First-principles data

LiBaBi (space group P-62m), -1% uniaxial strain along [0001] / PBE+D3(BJ) / calculated lowest direct bandgap 0.478 eV
tetragonal Fe$_{6}$PtPd$_{5}$ (space group P4/mmm), uniaxial strain ∥ [100]: -2.4% / DFT-PBE / electronic density of states near the Fermi level (within about 0.4 eV) 0.748 states/eV per atom / spin polarization P close to the Fermi level -55.13 % / max. atomic spin moment m$_{s}$ 2.925 Bohr magnetons / uniaxial stress (tension positive) -7.366 GPa
Cu2AsBr (space group P3m1), -1.5% uniaxial strain along [11-20] / SevenNet-0 (machine-learned potential) / volume 21 Å³ per atom
Al4P3As (space group R3m), +3% shear strain between [0001] and [11-20] / DFT-r2SCAN / m$_{h}$* (harmonic average over directions) 0.359 mₑ
perovskite strontium cobaltite, (111)-plane biaxial strain: -1% / DFT-PBEsol / electronic density of states near the Fermi level (within about 0.2 eV) 0.655 states/eV per atom / spin polarization P close to the Fermi level -74.96 % / max. atomic spin moment m$_{s}$ 1.813 Bohr magnetons / strain energy per atom 2.605 meV/atom / direction-averaged in-plane stress σ$_{ip}$ (positive for tension) -3.634 GPa; vs measured: unstrained SrCoO3 (cubic perovskite, Pm-3m): ordered moment = 2.1 μB (polycrystal, for Co, electrochemical synthesis)
hexagonal LiHgC$_{12}$ (space group P6/mmm) / DFT-PBEsol (remark: doubtful: it relaxed to a cell whose proportions differ from the given one's by over 8%) / electronic density of states near the Fermi level (within about 0.4 eV) 0.128 states/eV per atom
fluorite-type platinum dialuminide / DFT-PBEsol / electronic density of states near the Fermi level (within about 0.2 eV) 0.390 states/eV per atom / average band velocity magnitude at E$_{F}$ 9.981 10⁵ m/s
rhombohedral CdSiSeTe$_{2}$ (space group R3m), (0001)-plane biaxial strain: -1.2% / rVV10 / strain energy per atom 2.028 meV/atom / direction-averaged in-plane stress σ$_{ip}$ (positive for tension) -1.087 GPa